Compound	Symmetry	Functional	Density of electronic states g(E) within roughly 0.2 eV on either side of the Fermi level [states/eV per atom]
YScPd2Ga2	P-3m1, trigonal	vdW-DF3-opt1	0.597